First-principles data

Formula	Symmetry	System	Functional	Cohesive stress at a rigid separation of 2.2 Å [GPa]
Cu	Fm-3m	cleavage fracture on a (100) plane decorated with Rh_Cu substitutional defects, Γ_Rh = 3.92 nm⁻² (1 per 4 primitive 2D cells), cell charge q = 0, cleaved between atomic planes spaced by 1.79 Å	r²SCAN	4.88